| crystal | symmetry | case | functional | remark | result |
|---|---|---|---|---|---|
| a free-standing (101) film of 8 cation layers cut from polar orthorhombic (Pca21) ZrO2 | - | polar axis c, at -1.5% biaxial strain, with 1 × (OH⁻ added on the positive face and H⁺ added on the negative face) per 36 Å² cell | LDA on r²SCAN+rVV10 geometries | not checked against measurements | surface energy γ (mean of both faces, relative to the equally strained crystal and free H2O at 0 K) 1.26 J m⁻²; energy relative to the bulk monoclinic (P21/c) phase without strain and free H2O at 0 K 388.2 meV per cation; energy of the corresponding bulk at the same strain with respect to unstrained monoclinic (P21/c) bulk 35.7 meV per cation |
| free-standing (112) slab of tetragonal (P42/nmc) HfO₂ with 8 cation layers | - | indexed in a 3.6 × 3.6 × 5.2 Å basis, double-sided HCl adsorption, 1 per side per 36 Å² cell | r²SCAN on r²SCAN+rVV10 geometries | not checked against measurements; it may have no barrier to the lower form; only metastable | surface energy γ (mean of both faces, relative to the crystal and free HCl at 0 K) 0.59 J m⁻²; relative energy ΔE taking the bulk m-phase (P21/c) and isolated HCl at 0 K as zero 314.8 meV per cation; ΔE_ads per HCl vs. the bare slab (exothermic if negative) -2.825 eV |
| m-Hf₀.₅Zr₀.₅O₂ (1̄01) slab in vacuum (P21/c, 8 cation layers) | - | alternating Hf and Zr planes, 1 O per surface per 35 Å² cell replaced by 2 Cl each | one-shot HSE06 on r²SCAN+rVV10 orbitals and geometries | not checked against measurements | surface energy γ (mean of both faces, relative to the crystal and free HCl and H2O at 0 K) 0.42 J m⁻²; energy with respect to the bulk monoclinic (P21/c) phase and isolated HCl and H₂O molecules at 0 K 114.2 meV per cation; energy of the exchange reaction between the bare film and HCl, evolving H₂O, per O replaced by 2 Cl (negative if exothermic) -2.179 eV; ΔIP vs. bare film (bulk VBM reference, mean of both surfaces) 2.28 eV |
| free-standing (101)-cut membrane of rutile-structured TiO₂ (P42/mnm) comprising 6 cationic layers | - | 2×1 in-plane cell, 2 excess O bonded as peroxide on each of the two surfaces per 50 Å² | one-shot HSE06 on r²SCAN+rVV10 orbitals and geometries | not checked against measurements | surface energy γ (mean of both faces, relative to the crystal and free O2 at 0 K) 1.45 J m⁻²; surface peroxide formation energy E_f per extra O atom (bare slab reference, O₂ reservoir, negative if favorable) 0.544 eV; ΔIP vs. bare film (bulk VBM reference, mean of both surfaces) 0.48 eV |
| a free-standing (100) film of 8 cation layers cut from body-centred tetragonal (P42/mnm) GaN | - | indexed on a 5.5 × 5.5 × 3.2 Å cell, bare | LDA on r²SCAN+rVV10 geometries | not checked against measurements | surface energy γ (mean of both faces) 1.33 J m⁻²; ΔE vs. bulk WZ (P63mc) 305.3 meV per cation; energy of the crystal that it was cut from relative to the bulk wurtzite (P63mc) phase 124.9 meV per cation; vacuum-level difference ΔE_vac between the two sides (absolute value) 0.00 eV |
| Rh | Fm-3m | (553) surface, unreconstructed, vicinal to (111) | LDA on rescaled PBEsol geometries | not checked against measurements | surface energy γ 2.89 J m⁻² |
| a free-standing (11-20) film of 10 cation layers cut from wurtzite (P63mc) AlN | - | in-plane lattice relaxed, with areas as cut, bare | PBEsol on r²SCAN+rVV10 geometries | not checked against measurements | surface energy γ (mean of both faces) 2.44 J m⁻²; ΔE vs. bulk WZ (P63mc) 406.0 meV per cation; vacuum-level difference ΔE_vac between the two sides (absolute value) 0.00 eV |
| 8-cation-layer α-Al₂O₃(0001) slab (corundum, R3̄c) in vacuum | - | indices based on a 4.8 × 4.8 × 13.0 Å unit cell, F substituted for 1 O per 20 Å² on each face, 2 F per O removed | LDA on r²SCAN+rVV10 geometries | not checked against measurements | surface energy γ (mean of both faces, relative to the crystal and free HF and H2O at 0 K) 0.22 J m⁻²; energy relative to the bulk α (corundum, R-3c) phase and free HF and H2O at 0 K 33.2 meV per cation; energy of the exchange reaction between the bare film and HF, evolving H₂O, per O replaced by 2 F (negative if exothermic) -2.205 eV; vacuum-level difference ΔE_vac between the two sides (absolute value) 0.00 eV |
| unsupported 2-cation-layer slab model of the (111) surface of cubic fluorite CeO₂ (Fm-3m) | - | zero adsorbate coverage | one-shot HSE06 on r²SCAN+rVV10 orbitals and geometries | not checked against measurements | surface energy γ (mean of both faces) 0.80 J m⁻²; energy relative to the bulk cubic (fluorite, Fm-3m) phase 637.7 meV per cation |
| free-standing (110)-cut membrane of rutile-structured GeO₂ (P42/mnm) comprising 2 cationic layers | - | zero adsorbate coverage | r²SCAN+rVV10 | not checked against measurements | surface energy γ (mean of both faces) 1.21 J m⁻²; formation energy from the bulk rutile polymorph (P42/mnm) 678.1 meV per cation; vacuum-level difference ΔE_vac between the two sides (absolute value) 0.00 eV |
| orthorhombic TiSi₂ | Fddd | (110)-oriented surface, outer planes as cut: Si2/Ti2/Si2/Si2 at depths of 0.0/0.7/1.4/2.1 Å, axes: 4.8 × 8.3 × 8.5 Å | r²SCAN+rVV10//rev-vdW-DF2 | not checked against measurements | surface energy γ 2.55 J m⁻² |
| tetragonal MoSi₂ | I4/mmm | (101)-oriented surface, outer planes as cut: Mo/Si/Si/Mo at depths of 0.0/1.0/2.0/3.0 Å, axes: 3.2 × 3.2 × 7.9 Å | rev-vdW-DF2 | not checked against measurements | surface energy γ (at mid-range chemical potentials) 3.87 J m⁻²; surface energy γ (Si-poor limit) 3.56 J m⁻²; surface energy γ (Si-rich limit) 4.19 J m⁻² |